Task: estimate the HSE06 result for BaSr4Ca (P4/mmm) (remark: doubtful: it includes the strain energy of another functional's geometry).
Answer: formation energy per atom 0.02 eV/atom

Task: estimate the r2SCAN result for Mn8Co (I4/mmm) (remark: not the ground state; doubtful).
Answer: formation energy per atom 0.50 eV/atom

Task: estimate the r²SCAN+D3(BJ) result for a 2D sheet of Ga2TeSe (P3m1) (1 ML).
Answer: formation energy per atom -0.46 eV/atom

Q: What does r2SCAN give for Sc4Pt2AuAg (R-3m)?
A: The formation energy per atom is -0.97 eV/atom.

Q: What does SCAN+rVV10 give for PdFe4Pt2 (Cm) (remark: doubtful: it includes the strain energy of another functional's geometry)?
A: The formation energy per atom is -0.29 eV/atom.

Q: What does r²SCAN+rVV10 give for SrNiIn4 (Cmcm)?
A: The formation energy per atom is -0.40 eV/atom.

Q: What does MACE-MPA-0 (machine-learned potential) give for Ba3Cu2O5 (Immm)?
A: The formation energy per atom is -1.92 eV/atom.

Q: What does PBEsol give for La2Y2Ge2O (I4/mmm)?
A: The formation energy per atom is -1.47 eV/atom.

Q: What does PET-OMat-S+D3(BJ) (machine-learned potential) give for HfZrTiS6 (Cm)?
A: The formation energy per atom is -1.58 eV/atom.

Task: estimate the PBEsol result for BaZn2AlGe (I4mm).
Answer: formation energy per atom -0.34 eV/atom

Task: estimate the PBEsol result for TiFeSi (Pnma).
Answer: formation energy per atom -0.81 eV/atom

Q: What does MACE-MPA-0+D3(BJ) (machine-learned potential) give for BaBi2B2O7 (R32)?
A: The formation energy per atom is -2.19 eV/atom.